Simulation summary

Within r²SCAN, a Si vacancy with added 3 H near the interface of pseudomorphic Si0.75Ge0.25 on Si(001) (3.4 Å into the Si from interface 1) (remark: one site in one model; the same calculation in HSE06 missed its lab check) is found to have a defect transition level (0/-1) above E_V of Si0.75Ge0.25 of 0.47 eV.
Au_Si near the interface of HfO2/SiO2 on Si-strained Si0.75Ge0.25(001) (3.0 Å into the Si0.75Ge0.25 from interface 1, its upper (001) face against SiO2) was studied in r²SCAN (remark: one site in one model), where its defect transition level (0/-1) above E_V of Si0.75Ge0.25 equals 0.11 eV.
interstitial H near the interface of nitrided SiO2 on Si0.75Ge0.25(110) strained to Si (9.5 Å into the Si0.75Ge0.25 from interface 1, bonded to 2 Si at charge +1, bonded to 1 Si at charge -1) was studied in HISS (remark: one site in one model; the same calculation in HSE06 missed its lab check), where its defect transition level (+1/-1) above E_V of Si0.75Ge0.25 equals 0.76 eV.